Computed values

He bound to a monovacancy in cubic Al (aluminium) in Fm-3m, no. 225 (1 bar He, equilibrium vacancies, compound phases excluded) was studied in DFT (r2SCAN) (remark: not checked against measurements), where its log₁₀ solubility of He (He/host atomic ratio) at 100 °C equals -32.2, its log₁₀ solubility of He (He/host atomic ratio) at 400 °C equals -20.5 and its log₁₀ solubility of He (He/host atomic ratio) at 800 °C equals -15.0.

Within RPBE on rescaled r2SCAN geometries, interstitial He in Ni2Si in Pnma (under 1 bar of He, if no compound forms) (remark: not checked against measurements) is found to have a log₁₀ solubility of He (He/host atomic ratio) at 100 °C of -69.8, a log₁₀ solubility of He (He/host atomic ratio) at 400 °C of -41.8 and a log₁₀ solubility of He (He/host atomic ratio) at 800 °C of -28.8.

Within DFT (r2SCAN), He at an interstitial site (He_i) in tetragonal TiAl3 (titanium trialuminide) in I4/mmm, no. 139 (at 1 bar He, assuming no compound formation) (remark: not checked against measurements) is found to have a log₁₀ solubility of He (He/host atomic ratio) at 100 °C of -54.6, a log₁₀ solubility of He (He/host atomic ratio) at 400 °C of -33.2 and a log₁₀ solubility of He (He/host atomic ratio) at 800 °C of -23.3.